According to DFT-HSE06, Pd₂ZnAl (P4/mmm) has a lowest optical-branch frequency at the BZ center (negative for an imaginary mode) of 102.2 cm⁻¹.
According to BEEF-vdW, Mg2NbZn3 (P4/mmm) has a theoretical band gap Eg of 0.00 eV.
According to DFT-r2SCAN, Sn₅Ge₄Pb₃ (Cm) has a lowest optical-branch frequency at the BZ center (negative for an imaginary mode) of 18.61 cm⁻¹.
According to r2SCAN+rVV10, Sr₂SnI₆ (C2/m) (+1.5% biaxial strain parallel to (001)) has a theoretical band gap Eg of 2.55 eV.
According to DFT (LDA), ScAuAg (I4mm) has a density of states N(E) averaged over approximately EF ± 0.4 eV of 0.379 states/eV per atom.
At the HSE12 level, Pt2Ge (I4/mmm) (on the lattice of Pt2Si) shows a density of states N(E) averaged over approximately EF ± 0.2 eV of 0.196 states/eV per atom and a Fermi-surface average of vF of 13.12 10⁵ m/s.
According to r2SCAN+D3(BJ), Sn₂PtS₃Se₃ (P3m1) (-1.2% axial strain in the [0001] direction) has a cell volume per atom of 22.8 Å^3/atom.
At the rev-vdW-DF2 level, Cd₆Zn₂SSe₇ (P3m1) (+4.5% biaxial strain parallel to (0001)) shows a cell volume per atom of 29.1 Å^3/atom.